formula & symmetry & system & method & softest optical mode frequency at q = 0 (negative if unstable) [cm^-1] \\
\hline
cubic Mo-Pb compound Mo3Pb & Pm-3n, no. 223 & lattice parameters set to Mo3Sn values & PBEsol & 80.45 \\